Calculated properties

cubic ThPdSn(110) in F-43m, #216, 11.9 Å thick film by DFT-PBEsol → surface energy 1.48 J m⁻²
orthorhombic zinc germanium nitride(100), 5.4 Å thick film by DFT-PBEsol → surface energy 1.56 J m⁻²
monoclinic Cd4SeTe3(010) in Cm, #8, 9.2 Å thick film by DFT-PBEsol (remark: doubtful: it includes the strain energy of another functional's geometry) → surface energy 0.30 J m⁻²
rhombohedral germanium triphosphide(10-11) in R-3m, #166, 5.1 Å thick film by DFT-PBE (remark: doubtful: it includes the strain energy of another functional's geometry) → surface energy 0.33 J m⁻²
hexagonal lanthanum chloride(10-10), 13.2 Å thick film by DFT-PBE → surface energy 0.12 J m⁻²
tetragonal HfCuGe(001) in I4/mmm, #139, 20.0 Å thick film by PET-OMat-S (machine-learned potential) → surface energy 1.57 J m⁻²
Ga3PAs2 in Imm2, (100) surface, 7.9 Å film by DFT-PBEsol → surface energy 0.74 J m⁻²
titanium nitride(001), 6.3 Å thick film by PET-MAD-S 1.6 (machine-learned potential) → surface energy 1.33 J m⁻²
rhombohedral PbSnSSe(11-20) in R3m, #160, 10.5 Å thick film by PET-OMat-S (machine-learned potential) → surface energy 0.31 J m⁻²
tetragonal gallium phosphate(100) in I-4, #82, 4.9 Å thick film by SCAN (remark: doubtful: it includes the strain energy of another functional's geometry) → surface energy 1.02 J m⁻²
monoclinic WGeSi(001) in C2/m, #12, 18.3 Å thick film by DFT-PBEsol (remark: doubtful: it includes the strain energy of another functional's geometry) → surface energy 1.59 J m⁻²
AlB2-type lutetium diboride(11-20) in P6/mmm, #191, 8.0 Å thick film by rev-vdW-DF2 (remark: doubtful: it includes the strain energy of another functional's geometry) → surface energy 2.77 J m⁻²
trigonal Hf3CN2(10-10) in P-3m1, #164, 11.2 Å thick film by DFT-PBE → surface energy 2.64 J m⁻²
FeB-type titanium monosilicide(100) in Pnma, #62, 9.7 Å thick film by optB86b-vdW (remark: doubtful: it includes the strain energy of another functional's geometry) → surface energy 2.67 J m⁻²
monoclinic CoAl2(001) in P2/m, #10, 19.0 Å thick film by MACE-MPA-0 (machine-learned potential) → surface energy 1.64 J m⁻²
tetragonal LiFeP(100) in P4/nmm, #129, 9.2 Å thick film by PET-OMat-S (machine-learned potential) → surface energy 1.51 J m⁻²